Task: estimate the PET-MAD (a learned potential) result for a Σ5(210) GB in Cu.
Answer: grain-boundary energy γ_GB 0.972 J/m² and grain boundary excess volume 0.338 Å